Calculated properties

gaseous SiMe2F, name: fluorodimethylsilicon by binary-encounter-Bethe (BEB) theory on G0W0 levels//ωB97X-D3(BJ) (remark: not checked against measurements) => total electron-impact ionization cross section at 10 eV 0.223 Å², total electron-impact ionization cross section at 12 eV 0.511 Å², total electron-impact ionization cross section at 15 eV 1.22 Å², total electron-impact ionization cross section at 20 eV 3.51 Å², total electron-impact ionization cross section at 30 eV 6.91 Å², total electron-impact ionization cross section at 50 eV 9.74 Å²
H-terminated 4H-SiC(000-1) (one H per top C atom) after adsorption of 1.0 O per nm², simulation cell with a 0.98 nm² cross-section parallel to the surface by rev-vdW-DF2//r2SCAN+rVV10 (remark: a rebuilt layer, which a real surface needn't reach; on the hexagonally stacked one of this polytype's two terraces; r2SCAN+rVV10 missed its lab check on level shifts) => shift of the vacuum level from the unmodified surface (against the potential deep in the slab) 0.39 eV
amorphous ternary oxide containing indium and gallium in a mole ratio of 1 to 5, O atom (bonded to 2 In and 1 Ga; 3.85 Å from the defect) at an O vacancy (charge 0; the missing O was bonded to 2 In and 2 Ga; nearest metals Ga at 1.0 Å, Ga at 2.2 Å, In at 2.2 Å, In at 2.8 Å and Ga at 3.2 Å) by r²SCAN (remark: such values missed their lab check; a learned potential made the glass) => quadrupole coupling C_Q of ¹⁷O 4.24 MHz, field-gradient asymmetry η 0.23
c-indium oxide, Co-on-In substitution (Co_In), In site with O coordination number 6 and average bond distance 2.18 Å, supercell moment 3 μB for charge +1, 4 μB for charge 0, metastable atomic arrangement for charge +1 by r²SCAN (remark: a lower electronic state was found; the spin is unsure; the host also self-traps holes; such barriers missed their lab check, and real ones can be far lower) => classical capture barrier from the configuration-coordinate curves (hole capture at charge 0) 0.01 eV, Marcus capture barrier (hole capture at charge 0) 0.02 eV
amorphous ternary oxide containing indium and gallium in a mole ratio of 3 to 1, O atom (bonded to 3 In and 1 Ga at 1.89 to 2.33 Å), defect-free quenched configuration #7 by r2SCAN with semicore states (remark: such values missed their lab check; a learned potential made the glass) => quadrupole coupling C_Q of ¹⁷O -3.23 MHz
InGaZnO4 in P2/m, Hf on In's site next to a vacancy of Ga, with its cations ordered, on the In site with 6 O neighbours at a mean 2.19 Å, net spin 2 μB at charge 0 and 1 μB at charge -1 by r²SCAN (remark: one charge is never the lowest (negative U); such barriers missed their lab check, and real ones can be far lower) => Marcus capture barrier (electron capture at charge 0) 0.58 eV, classical capture barrier from the configuration-coordinate curves (hole capture at charge -1) 0.00 eV, Marcus capture barrier (hole capture at charge -1) 0.00 eV
zinc-blende ZnS(110), with one H2S for each top Zn, a third of them split into SH and H, reacted SiMe3(NMe2) (turned into C5H16NSi (with H from the slab, with no bond to the surface)), coverage 0.82 per nm² by r2SCAN on r2SCAN+rVV10 geometries (remark: the surface is metastable, as it has a lower form; other products may be lower) => shift of the vacuum level by the adsorbate (relative to the adsorbate-free surface) -1.55 eV
zinc-blende AlAs in F-43m, Si on Al's site next to a vacancy of As, in its lowest form at each charge by HSE (remark: not checked against measurements) => transition level above the valence band top at a hydrostatic volume change of -1.5% (0/-1) 1.561 eV, transition level above the valence band top at a hydrostatic volume change of +1.5% (0/-1) 1.610 eV, transition level above the valence band top at +2% biaxial strain in the (001) plane in the most favourable orientation (0/-1) 1.445 eV, transition level above the valence band top at +1% strain under uniaxial stress along [110] in the most favourable orientation (0/-1) 1.558 eV
α-alumina, Te-on-O substitution (Te_O), total spin moment of 0 μB in the +6 charge state and 1 μB in the +5 charge state by r²SCAN (remark: it has rearranged away from the named sites; the same atoms are lower as another defect; an unsure charge correction; this method missed its lab check) => transition level above valence band (+6/+5) 0.57 eV, transition level below conduction band (+6/+5) 6.58 eV
amorphous ternary oxide containing gallium and zinc in a mole ratio of 5 to 1, O atom (bonded to 2 Ga and 1 Zn; 3.43 Å from the defect) at an O vacancy holding two H (charge +2; as one H on metal and a hydroxyl; the missing O was bonded to 2 Ga and 1 Zn; nearest metals Ga at 1.8 Å, Ga at 2.1 Å, Zn at 2.5 Å, Ga at 2.9 Å and Ga at 3.1 Å) by r²SCAN (remark: such values missed their lab check; a learned potential made the glass) => quadrupole coupling C_Q of ¹⁷O -5.55 MHz, field-gradient asymmetry η 0.80
monoclinic zirconia, Ir-on-Zr substitution (Ir_Zr), charge 0, spin 1/2, about C1 symmetry, nucleus: Zr with 7 O at 2.06 to 2.32 Å, 3.36 Å from the atom with the most spin by r2SCAN on HSE06 geometries (remark: not checked against measurements) => quadrupole coupling eQVzz/h of ⁹¹Zr -24.7 MHz
amorphous InGaZnO_x (In/Ga/Zn molar ratio 5/1/6), Zn atom (bonded to 4 O at 1.88 to 2.03 Å), defect-free quenched configuration #7 by LAK on r2SCAN geometries (remark: such values missed their lab check; a learned potential made the glass; the sign means little, as η is near 1) => quadrupole coupling C_Q of ⁶⁷Zn 14.0 MHz